{"formula": "YPt₃P", "sg": "I4mm", "case": "V_Pt× center (12-fold site), 25-atom supercell, elemental reference states", "xc": "PET-OMAD-S (machine-learned potential)", "formation energy [eV]": 1.5}
{"formula": "TiVC", "sg": "I4̄m2", "case": "Vac_C× center (next to 4 Ti and 2 V), 30-atom supercell, elemental reference states", "xc": "DFT-HSE06", "remark": "doubtful: it includes the strain energy of another functional's geometry", "formation energy [eV]": 2.8}